Calculated properties

WC-type VC
functional: DFT (PBEsol)
bulk modulus B: 293 GPa

SnHg₂STe₂ (P-3m1, no. 164)
functional: PET-OMat-S (machine-learned potential)
bulk modulus B: 46 GPa